DFT results

lead zirconium oxide PbZrO₃ [Imma]
functional: HSE06
theoretical largest gap near EF: 3.151 eV
theoretical occupied-unoccupied gap: 3.151 eV

GaAl₃P₃As [Cm], Ge dopant on a Ga site, 1 in 4
functional: HSE06
theoretical largest gap near EF: 2.057 eV
theoretical occupied-unoccupied gap: 0.000 eV